{"formula": "Cu", "sg": "Fm-3m", "case": "solute Bi on the (111) surface, unreconstructed, with the B step (close-packed, with a triangular microfacet), on the vicinal (332) surface with terraces 11.7 Å wide, one Bi per 7.6 Å of step, with Bi as an adatom on the terrace, in an fcc hollow", "xc": "PBEsol", "remark": "not checked against measurements; on a coarse k-mesh", "energy above its best site as an adatom on the terrace [eV]": 0.02}
{"formula": "4H-SiC", "sg": "P63mc", "case": "Ti on Si's site next to interstitial C, 4H polytype, charge -2, on the Si site with 4 C at 1.88 to 1.89 Å and the C site with 4 Si at 1.88 to 1.90 Å, atom: C with 1 C at 1.46 Å, 2 Si at 1.73 to 1.85 Å and 1 Ti at 1.96 Å, part of the defect", "xc": "PBEsol ΔSCF on r²SCAN geometries", "remark": "such values missed their lab check; less sure, as charge may have moved towards the hole", "core-level C 1s binding-energy shift (relative to the mean over C's sites in the perfect crystal) [eV]": -2.19}
{"formula": "gaseous Ir(MeCp)(C2H4)2", "case": "name: bis(ethylene)(methylcyclopentadienyl)iridium", "xc": "G0W0@ωB97X-D3(BJ)//ωB97X-D3(BJ)", "remark": "not checked against measurements", "binding energy of occupied level 13 (counted from the highest, with levels of like energy grouped) [eV]": 13.4, "binding energy of occupied level 14 (counted from the highest, with levels of like energy grouped) [eV]": 13.7, "binding energy of occupied level 15 (counted from the highest, with levels of like energy grouped) [eV]": 14.1, "binding energy of occupied level 16 (counted from the highest, with levels of like energy grouped) [eV]": 14.5, "binding energy of occupied level 17 (counted from the highest, with levels of like energy grouped) [eV]": 14.8, "binding energy of occupied level 18 (counted from the highest, with levels of like energy grouped) [eV]": 14.8}
{"formula": "amorphous InGaZnO4", "case": "O atom (bonded to 3 In and 1 Zn; 2.83 Å from the defect) at an O vacancy holding one H (charge -1; as H on metal; the missing O was bonded to 2 In and 2 Zn; nearest metals Zn at 1.8 Å, Zn at 2.0 Å, In at 2.1 Å, In at 2.6 Å and Zn at 3.8 Å)", "xc": "LAK on r²SCAN geometries", "remark": "such values missed their lab check; a learned potential made the glass; it may ionize in a larger cell; metals trap two of the electrons, and in HSE06 such forms are almost never as stable as charge +1; the sign means little, as η is near 1", "quadrupole coupling C_Q of ¹⁷O [MHz]": 2.04}
{"formula": "amorphous In-Ga-Zn oxide (In:Ga:Zn = 10:1:1)", "case": "In atom (bonded to 5 O at 2.07 to 2.27 Å), defect-free, quenched sample 7", "xc": "r²SCAN with semicore states", "remark": "such values missed their lab check, which had only other elements; a learned potential made the glass", "quadrupole coupling C_Q of ¹¹⁵In [MHz]": 180}
{"formula": "α-quartz GeO2", "sg": "P3121", "case": "F migration by the interstitial mechanism, path: the lowest for long-range travel along one line, charge +1", "xc": "r2SCAN", "remark": "not checked against measurements", "migration barrier [eV]": 1.02}
{"formula": "the first transition state in the aqueous cleavage of the Si-O bond of Si(OH)3-OH by water", "case": "6 further explicit waters, in pure water, associative path; at this point: Si-O forms and H transfer", "xc": "ωB97M-V/SMD//B3LYP-D4", "Si-O Wiberg bond order (bond to the leaving group)": 0.59, "intrinsic atomic orbital charge on the central Si [e]": 1.88, "intrinsic atomic orbital charge on the leaving O [e]": -0.91, "Si-O Wiberg bond order (forming bond)": 0.46}
{"formula": "non-crystalline In–Ga–Zn oxide with [In]:[Ga]:[Zn] = 2:3:1", "case": "Zn atom (bonded to 4 O; 2.24 Å from the defect) at an O vacancy holding one H (charge +1; as H on metal; the missing O was bonded to 1 In, 2 Ga and 1 Zn; nearest metals Ga at 1.8 Å, Zn at 2.2 Å, In at 2.4 Å, Ga at 3.1 Å and Zn at 3.5 Å)", "xc": "LAK on r²SCAN geometries", "remark": "such values missed their lab check; a learned potential made the glass; includes a lasting rearrangement of the glass", "quadrupole coupling C_Q of ⁶⁷Zn [MHz]": 20.4}
{"formula": "HfO2/SiO2 on Si(110)", "case": "O vacancy (charge +1; spin moment 1 μB; 1.5 Å into the amorphous HfO2 from the SiO2/HfO2 interface nearest the channel's upper face; nearest its centre are Hf at 2.0 Å, Hf at 2.1 Å and Hf at 2.1 Å) in a stack", "xc": "PBEsol on HSE06 geometries", "remark": "atoms' shifts narrowly missed their lab check; one small model of the interface", "initial-state O 1s binding-energy shift caused by the defect (one atom 3.6 Å from the defect's centre) [eV]": 0.14, "initial-state Si 2p binding-energy shift caused by the defect (one atom 3.8 Å from the defect's centre) [eV]": 0.47, "initial-state Hf 4f binding-energy shift caused by the defect (one atom 3.8 Å from the defect's centre) [eV]": 0.18, "initial-state O 1s binding-energy shift caused by the defect (one atom 3.9 Å from the defect's centre) [eV]": 0.27}
{"formula": "the gas-phase reaction MoCl5 + cyclo[OSiH2OSiH2OSiH2OSiH2] → Mo(OSiH2OSiH2OSiH2OSiH2Cl)Cl4", "case": "second reactant: a molecular model of a siloxane ring of four Si; surface modeled: silica", "xc": "ωB97M-V//ωB97X-D3(BJ)", "remark": "not checked against measurements; the new group bends back onto the metal, which a surface may not allow", "reaction enthalpy at 298 K [kJ/mol]": -54.6}
{"formula": "aqueous etch step in which water breaks the Si-H bond of Si(SiH3)(OH)2-H (cluster model for silicon) with the aid of H3PO4", "case": "1 M etchant, 3 more waters treated explicitly, associative channel", "xc": "r²SCAN-D4/SMD//B3LYP-D4", "remark": "this method missed its lab check", "Gibbs energy barrier at 25 °C (largest rise from the reactants or any minimum reached first) [kJ/mol]": 73.3, "log10 of the Eyring rate per bond in s⁻¹ (25 °C, 1 mol/L of etchant)": 0.0}
{"formula": "amorphous Ga-Zn oxide (Ga:Zn = 5:1)", "case": "O atom (bonded to 2 Ga and 1 Zn; to 3 Ga and 1 Zn without the defect; 2.87 Å from the defect) at an O vacancy holding two H (charge +2; as one H on metal and a hydroxyl; the missing O was bonded to 3 Ga; nearest metals Ga at 1.6 Å, Ga at 2.6 Å, Ga at 3.0 Å, Ga at 3.3 Å and Ga at 3.3 Å)", "xc": "LAK on r²SCAN geometries", "remark": "such values missed their lab check; a learned potential made the glass", "quadrupole coupling C_Q of ¹⁷O [MHz]": 4.37}
{"formula": "bixbyite yttrium oxide", "case": "germanium substitutional on yttrium complexed with an oxygen vacancy, charge 0, spin 1/2, on the Y site with 6 O at a mean 2.28 Å, about C1 symmetry, nucleus: Y with 5 O at 2.17 to 2.31 Å, 3.71 Å from the atom with the most spin", "xc": "DD-PBE0 on HSE06 geometries", "remark": "this charge is never the stable one", "net spin on the atom (in its Voronoi cell) [electrons]": 0.089}
{"formula": "the reaction SiBrN(CH3)2* → SiN(CH3)2* + Br* on Si/Ti-terminated C54-TiSi2(131) (axes a < b < c)", "xc": "harmonic transition-state theory on RPBE//rev-vdW-DF2", "remark": "an earlier saddle may be higher", "log10 of the backward rate constant in s⁻¹ (300 °C, per site at unit coverages)": 1.3}
{"formula": "reaction Ni(CO)4* → Ni(CO)3* + CO* on Ni-terminated δ-Ni2Si(100) (axes b < a < c) precovered with 7.6 H per nm²", "case": "surface cell area 1.05 nm²", "xc": "harmonic transition-state theory on RPBE//rev-vdW-DF2", "remark": "the barrier may be too high, as the path starts above the reactants' lowest state; the layer rearranges into a higher form than its reference, and a lower one may exist; may be too fast, as any rise to the separated fragments isn't counted", "log10 of the reaction probability per collision from the gas (300 °C, if the layer doesn't block it)": -4.3}
{"formula": "monoclinic gallium oxide", "case": "beryllium substitutional on gallium complexed with a calcium substitutional on gallium, charge 0, on the Ga site with 4 O at 1.84 to 1.87 Å and the Ga site with 6 O at 1.94 to 2.08 Å, atom: O with 1 O at 1.51 Å, 1 Be at 1.72 Å, 1 Ga at 2.16 Å and 1 Ca at 2.40 Å, 1.7 Å from the defect", "xc": "r²SCAN ΔSCF", "remark": "such values missed their lab check; less sure, as charge may have moved towards the hole", "core-level O 1s binding-energy shift (relative to the same site in the perfect crystal) [eV]": 1.98, "core-level O 1s binding-energy shift (relative to the mean over O's sites in the perfect crystal) [eV]": 1.76, "final-state (screening) part of the O 1s shift (relative to the same site in the perfect crystal) [eV]": -0.03}
{"formula": "non-crystalline In–Ga–Zn oxide with [In]:[Ga]:[Zn] = 1:3:6", "case": "H atom (neighbours Ga at 1.69 Å (which has 3 O), Ga at 1.70 Å (3 O); nearest O at 2.70 and 2.78 Å) at an O vacancy holding two H (charge +2; as one H on metal and a hydroxyl; the missing O was bonded to 2 Ga and 1 Zn; nearest metals Ga at 1.8 Å, Ga at 1.9 Å, Zn at 2.6 Å, Zn at 3.2 Å and Ga at 3.4 Å)", "xc": "r2SCAN", "remark": "such values missed their lab check, which had only other elements; a learned potential made the glass", "quadrupole coupling C_Q of ²H [MHz]": 0.075, "field-gradient asymmetry η": 0.34}
{"formula": "amorphous SiO2 with 4.1 OH per nm²", "case": "C atom (in a molecule with no bond to the surface; bonded to 3 H and C; one of 3 alike) of intact adsorbed tBuNH2, coverage 0.69 per nm²", "xc": "HSE06 ΔSCF on r²SCAN+rVV10 geometries", "remark": "its lab check passed, but had no case like this; one small patch, and a learned potential made the glass; the surface is metastable, as it has a lower form; at best metastable, as a reacted form is lower", "core-level C 1s binding energy (from the vacuum level of the adsorbate-free surface, calibrated to one measured line) [eV]": 290.05}
{"formula": "Al substituting for Si at the (111) twin boundary in MnP-type NiSi", "case": "substituting for Si 1.1 Å from the boundary plane, one solute atom per 1.14 nm²", "xc": "r2SCAN", "remark": "not checked against measurements", "segregation energy from a substitutional site in bulk NiSi (negative if bound) [eV]": 0.43}
{"formula": "reaction AlH3(N(CH3)3)* → AlH3* + N(CH3)3* on Al-terminated Al3Ti(110) precovered with 17.1 Al per nm²", "case": "surface cell area 1.4 nm²", "xc": "r²SCAN+rVV10//rev-vdW-DF2", "remark": "the same calculation in rev-vdW-DF2 missed its lab check on clean surfaces' barriers", "activation barrier from the adsorbed reactant [eV]": 1.04, "energy of the transition state relative to the gas-phase reactant [eV]": -0.11, "energy of the transition state less that on the clean surface, both relative to the gas [eV]": 0.87}
{"formula": "baddeleyite-type hafnium oxide", "case": "yttrium substitutional on hafnium complexed with lithium in an interstitial position, charge +1, spin 1/2, about C1 symmetry, nucleus: O with 2 Hf at 2.10 to 2.23 Å and 1 Y at 2.28 Å, with the most spin", "xc": "HSE06", "remark": "a lower, rearranged state exists", "isotropic ¹⁷O hyperfine coupling a [MHz]": -43.8, "axial ¹⁷O hyperfine coupling b (A∥ = a + 2b) [MHz]": -120, "quadrupole coupling eQVzz/h of ¹⁷O [MHz]": -14.4, "field-gradient asymmetry η": 0.09, "net spin on the atom (in its Voronoi cell) [electrons]": 0.804, "net s spin on the atom (in its PAW sphere) [electrons]": 0.011}
{"formula": "magnesium oxide (MgO)", "case": "gallium substitutional on magnesium complexed with a lithium substitutional on magnesium, net charge 0 e", "xc": "r2SCAN", "Bader charge of O (mean over 2 atoms 1.5 Å from the defect's centre) [e]": -1.57, "Bader charge of O (mean over 2 atoms 2.6 Å from the defect's centre, the lower in value of 2 sorts there) [e]": -1.66, "Bader charge of O (mean over 2 atoms 2.6 Å from the defect's centre, the higher in value of 2 sorts there) [e]": -1.59, "Bader charge of O (mean over 2 atoms 3.3 Å from the defect's centre, the lower in value of 2 sorts there) [e]": -1.66, "Bader charge of O (mean over 2 atoms 3.3 Å from the defect's centre, the higher in value of 2 sorts there) [e]": -1.60, "Bader charge of Mg (mean over 3 atoms 3.9 Å from the defect's centre) [e]": 1.67}
{"formula": "iridium monosilicide (IrSi)", "sg": "Pnma", "case": "vacancy-assisted rhodium migration, solute Rh substituted for Si plus an Si vacancy as the starting pair, whose minimum-energy configuration has Rh on the Ir site, b < a < c", "xc": "r2SCAN", "Bader charge of Rh (in the lowest state) [e]": -0.60, "magnetic moment of Rh (in the lowest state) [μB]": 0, "relaxation volume (in the lowest state) [Å³]": -4.8, "shortest Rh-Si distance (in the lowest state) [Å]": 2.33, "shortest Rh-Ir distance (in the lowest state) [Å]": 2.50}
{"formula": "HfO2:Sn (6.25 cat%) in the monoclinic P21/c phase", "case": "ε_xx = ε_yy = -2% referred to the polar phase's (111) plane, this phase's own lowest-energy orientation, one SQS realization, Hf30Sn2O64", "xc": "LDA", "remark": "not checked against measurements; the monoclinic phase is strongly distorted", "energy relative to the polar Pca21 film [meV per formula unit]": 11.6}
{"formula": "hafnium (Hf)", "sg": "P6_3/mmc", "case": "substitutional nickel dopant", "xc": "PBEsol on r²SCAN geometries", "remark": "not checked against measurements", "solution energy (against bulk Ni) [eV]": 0.50}
{"formula": "amorphous indium-gallium oxide (2:1 In:Ga)", "case": "O atom (bonded to 2 In and 1 Ga; to 3 In and 1 Ga without the defect; 3.31 Å from the defect) at an O vacancy holding two H (charge +2; as one H on metal and a hydroxyl; the missing O was bonded to 1 In and 2 Ga; nearest metals Ga at 1.8 Å, Ga at 2.0 Å, In at 2.6 Å, In at 3.3 Å and In at 3.3 Å)", "xc": "LAK on r²SCAN geometries", "remark": "such values missed their lab check; a learned potential made the glass; includes a lasting rearrangement of the glass", "quadrupole coupling C_Q of ¹⁷O [MHz]": -3.00}
{"formula": "zinc oxide (ZnO)", "case": "osmium substitutional on zinc, charge +3, spin 1/2, about Cs symmetry, nucleus: O with 1 Os at 1.79 Å and 2 Zn at 2.16 Å, 1.79 Å from the atom with the most spin", "xc": "DD-PBE0 on HSE06 geometries", "isotropic ¹⁷O hyperfine coupling a [MHz]": -10.8, "axial ¹⁷O hyperfine coupling b (A∥ = a + 2b) [MHz]": -24.7, "quadrupole coupling eQVzz/h of ¹⁷O [MHz]": 4.25, "net spin on the atom (in its Voronoi cell) [electrons]": 0.139}
{"formula": "ZrO2/SiO2/Si(001)", "case": "O atom (bonded to 2 Si at 1.60 to 1.68 Å with an angle of 146°; 2.5 Å from the defect's centre; at the Si/SiO2 interface at the channel's upper face) at interstitial H (charge +1; 0.9 Å into the Si from the Si/SiO2 interface at the channel's upper face) in a stack", "xc": "PBEsol ΔSCF on HSE06 geometries", "remark": "atoms' shifts narrowly missed their lab check; one small model of the interface; a final state kept from drawing electrons into an empty level", "core-level O 1s binding-energy shift (relative to the same atom without the defect) [eV]": 0.83, "initial-state part of the O 1s shift (relative to the same atom without the defect) [eV]": 0.80, "final-state (screening) part of the O 1s shift (relative to the same atom without the defect) [eV]": 0.03}
{"formula": "ditantalum nitride (Ta2N)", "sg": "P-31m", "case": "interstitial sodium (Na(i)) diffusion", "xc": "RPBE on r²SCAN geometries", "remark": "not checked against measurements", "migration barrier (within the (001) plane) [eV]": 0.66, "migration barrier (in all three dimensions) [eV]": 1.14, "solution energy at the highest saddle (against bulk Na) [eV]": 9.40}
{"formula": "non-crystalline In–Ga–Zn oxide with [In]:[Ga]:[Zn] = 2:1:3", "case": "Zn atom (bonded to 4 O; 3.17 Å from the defect) at an O vacancy holding one H (charge -1; as H on metal; the missing O was bonded to 1 In and 3 Zn; nearest metals Zn at 2.0 Å, Zn at 2.2 Å, In at 2.2 Å, Zn at 2.4 Å and Zn at 3.2 Å)", "xc": "r2SCAN", "remark": "not checked against measurements; a learned potential made the glass; it may ionize in a larger cell; metals trap two of the electrons, and in HSE06 such forms are almost never as stable as charge +1; without the cell's charged background, about 0.2 eV higher per unit of positive charge; with the core hole its sign may differ", "initial-state Zn 1s binding-energy shift (relative to its element's mean in the defect-free film) [eV]": -0.20, "initial-state Zn 1s binding-energy shift (relative to the same atom without the defect) [eV]": 0.11}
{"formula": "NH3 on S's site in free-standing monolayer 2H-WS2", "xc": "rev-vdW-DF2", "remark": "the same atoms are lower as another defect; such values missed their lab check", "transition level above valence band (+1/0) [eV]": 0.01, "transition level below conduction band (+1/0) [eV]": 1.85, "transition level relative to the vacuum level (+1/0) [eV]": -5.92, "transition level above valence band (0/-1) [eV]": 1.79, "transition level below conduction band (0/-1) [eV]": 0.07, "transition level relative to the vacuum level (0/-1) [eV]": -4.14}
{"formula": "antipolar Pbca phase of Hf0.5Zr0.5O2 with 6.25% cation-site Al and 3.12% anion-site Cl substitution", "case": "zero stress, one Hf15Zr15Al2O62Cl2 special quasirandom structure (SQS)", "xc": "HSE06 on r²SCAN+rVV10 geometries", "remark": "not checked against measurements", "highest filled level relative to the polar Pca21 phase's (aligned at the anions) [eV]": 0.11, "lowest empty level relative to the polar Pca21 phase's (aligned at the anions) [eV]": -0.07}